According to PBE, Ga3KNa (space group I4/mmm, #139) (remark: doubtful: it includes the strain energy of another functional's geometry) has a formation energy referenced to the I4/mmm phases of K2Ga3 and Na2Ga3 of 9.392 meV atom⁻¹.
At the PBE level, ordered K0.5Na1.5Ga3 (space group I4mm, #107) (remark: doubtful: it includes the strain energy of another functional's geometry) shows a formation energy referenced to the I4/mmm phases of K2Ga3 and Na2Ga3 of 7.057 meV atom⁻¹.